Formula & Symmetry & System & Functional & Remark & Result \\
\hline
metathesis reaction HfF4 + SiH(CH3)3 → HfHF3 + SiF(CH3)3 in the gas phase & - & - & PW6B95-D3(BJ)//ωB97X-D3(BJ) & not checked against measurements & ΔH‡ (298 K, singlet path, vs. separated reactants) 69.2 kJ mol⁻¹ \\
sapphire (Al2O3) & - & La_Al–Zr_Al complex, charge +1, atom: Zr with 6 O at 2.01 to 2.09 Å, part of the defect & PBEsol ΔSCF on r2SCAN geometries & such values missed their lab check, which had only other elements & Zr 3d XPS chemical shift vs. Zr on the Al site (q = +1) -0.33 eV \\
gaseous Co(acac)3 & - & name: tris(acetylacetonato)cobalt & G0W0@ωB97X-D3(BJ)//ωB97X-D3(BJ) & not checked against measurements & binding energy of occupied level 13 counted down from the HOMO, degenerate levels counted once 13.4 eV; binding energy of occupied level 14 counted down from the HOMO, degenerate levels counted once 13.9 eV; binding energy of occupied level 15 counted down from the HOMO, degenerate levels counted once 14.1 eV; binding energy of occupied level 16 counted down from the HOMO, degenerate levels counted once 14.2 eV; binding energy of occupied level 17 counted down from the HOMO, degenerate levels counted once 14.7 eV; binding energy of occupied level 18 counted down from the HOMO, degenerate levels counted once 14.7 eV \\
W2C & P-31m & magnesium diffusion by exchange with a vacancy, W-site substitutional–vacancy pair, vacancy also on the W site & optB86b-vdW on r2SCAN geometries & not checked against measurements & solute–vacancy binding enthalpy at 0 K (positive when the pair is bound) 0.06 eV \\
pre-reaction complex of the gas-phase protolysis RuF5 + HBr → RuBrF4 + HF & - & 2S + 1 = 4 & ωB97X-D3(BJ) & - & r(H–F) for the bond made in the reaction 2.58 Å; Mayer bond order of the H–F bond formed in the reaction 0.00 \\
reaction Mo(CH2CHCH2)Cp(CO)2* → Mo(cyclo[CCHCHCHCH])(CH2CHCH2)(CO)2* + H* on Mo(110) precovered with 4.6 O per nm² & - & 1.75 nm² of surface per periodic cell & harmonic transition-state theory on r2SCAN+rVV10//rev-vdW-DF2 & the same calculation in rev-vdW-DF2 missed its lab check on clean surfaces' barriers; the barrier may be too high, as the path starts above the reactants' lowest state; any barrier to entering the layer is left out; may be too fast, as any rise to the separated fragments isn't counted & log10 of the probability of reaction per impinging gas molecule at 300 °C, provided the layer does not block it 0.0 \\
InN (11-20) surface, otherwise clean & - & reaction H* + H* → H2(g) (recombinative desorption) at two bonded surface atoms (In-H and N-H), cell cross-section 1.40 nm² parallel to the surface & rev-vdW-DF2//r2SCAN+rVV10 & r2SCAN+rVV10 missed its lab check on barriers & activation energy barrier (Ea) 2.00 eV; reverse reaction barrier relative to the adsorbed product state 0.85 eV \\
ZrC & Fm-3m & O_i center, most stable configuration, O on the site of a displaced C atom, 6 Zr and 1 C neighboring O, host C left off lattice positions, relative to O2 gas & PBEsol on rescaled r2SCAN geometries & not checked against measurements & E_sol (no ZPE) -1.05 eV; solution energy including r2SCAN zero-point energy -1.04 eV \\
α-cristobalite SiO2(101) surface with 4.9 single silanol groups per nm² & - & band of the Si-O stretch of OH bonded to Hf and Si (mixed with the C-C stretch of CH3 bonded to C; one mode per cell) at the reacting site after the step O-H* + Hf(OiPr)4 → O-Hf(OiPr)3* + iPrOH, cell covering 1.6 square nanometres & rev-vdW-DF2 & not checked against measurements; the product may have lower forms & infrared intensity per cell for polarization perpendicular to the surface 0.0 km/mol \\
reaction [TiO(OH)4]²⁻ + C6H6O3 ⇌ [TiO(C6H5O3)(OH)3]²⁻ + H2O in aqueous solution & - & ligand, in any protonation state: maltolate & r2SCAN-D4/SMD//B3LYP-D4 with 12 explicit outer waters & not checked against measurements, and ωB97M-V/SMD's mean absolute error on binding constants is 2.5 log units & log K value for the reaction at 25 °C 6.7 \\
zinc-blende CdTe & F-43m & K_i center & DD-RSH-CAM + a hydrogenic model with r2SCAN's band mass & a lower state may be missing; spin-orbit coupling matters here, and is left out; this method missed its lab check & transition level ε(+/0) measured from the VBM 1.95 eV; transition level ε(+/0) measured down from the CBM 0.01 eV \\
N on O's site near the interface of SiO2 on the polar faces of Al0.25Ga0.75N & - & 5.5 Å into the amorphous SiO2 from interface 2, the N face, (000-1), of Al0.25Ga0.75N against SiO2, at a site bonded to 2 Si, Fermi level at the VBM of Al0.25Ga0.75N, against N2 molecules and O2 molecules & HISS & one site in one model; not checked against measurements & E^f (q = +1) 2.73 eV; E^f (q = 0) 5.54 eV \\
gaseous Co(CO)(NO)(PH3) & - & name: carbonyl(nitrosyl)(phosphine)cobalt & ωB97M-V//ωB97X-D3(BJ) & spin-contaminated & Co 3d character of the vertically ionized orbital 79 %; N 2p character of the vertically ionized orbital 7 %; O 2p character of the vertically ionized orbital 4 %; root-mean-square radius of the orbital emptied on vertical ionisation 1.2 Å \\
unmodified AlN (10-10) surface & - & ordered monolayer of the carboxylic acid C9H18O2 (R-COOH → RCOO* + H*, R = octyl, H* on a surface anion), molecules packed at 4.32 per nm², 2 to a cell & rev-vdW-DF2 & this kind of calculation missed its lab check & film thickness from the topmost atom of the uncoated substrate to the topmost atom of the monolayer, ignoring hydrogen 11.0 Å \\
wurtzite GaN & - & Mg_Ga–Zn_Ga complex, charge 0, spin 1, about Cs symmetry, nucleus: Ga with 4 N at 1.93 to 1.95 Å, 3.76 Å from the atom with the most spin, mean of 2 alike & HSE06 hybrid DFT & probably depends on the cell's size; the isotropic part lacks core polarization & principal value of A(⁶⁹Ga) closest to zero -26.8 MHz; gallium-69 hyperfine parameter along the principal axis of second-strongest coupling -29.1 MHz; ⁶⁹Ga principal hyperfine coupling constant (largest in magnitude) -29.9 MHz \\
Sb-substituted InGaZnO4 (R3m, 11.1% of the Zn sublattice, 1.4×10²¹ cm⁻³) & - & crystalline, separate Ga and Zn layers, periodic dopants (q = 0, site sym. m), undoped r2SCAN cell, w/o SOC & r2SCAN meta-GGA & not checked against measurements; another form is close in energy, and other methods may prefer it & EF − EC (rigid-band approximation, undoped host at the same electron concentration) 1.338 eV; DOS at the Fermi level in the rigid-band approximation (undoped host, same electron density) 2.1e+21 per eV per cm³ \\